DFT results

r2SCAN+rVV10 gives C12H15NO5 [P21] an elastic constant C46 of -1.0 GPa. r2SCAN+rVV10 predicts that K2NpTe4Y [P2/m] has a Np-projected spin moment magnitude from a calculation with spin-orbit coupling of 3.69 μ_B. DFT-r2SCAN gives Rh5WZn4 [P4/mmm] a N(E_F) with SOC of 0.54 per eV per atom and a cohesive energy including spin-orbit coupling of 4.36 eV/atom. DFT-r2SCAN gives CaBi6O4(AsO4)4 [P-1] a number of electrons in occupied 6s states per Bi atom of 1.8, a mean energy of the filled bismuth 6s states measured from the valence band edge of -7.74 eV, a number of electrons in occupied 6p states per Bi atom of 1.3, a mean energy of the filled bismuth 6p states measured from the valence band edge of -3.37 eV, a number of electrons in occupied 4s states per As atom of 0.5 and a mean energy of the filled arsenic 4s states measured from the valence band edge of -8.28 eV.